DFT results

PBE predicts that Cs9 Gd1 Te6 in Cm has a site magnetic moment (max.) of 6.96 Bohr magnetons, a net magnetization of 0.08 T and an energetic preference for ferromagnetism over the lowest-lying alternative ordering of 0.0 meV per magnetic atom.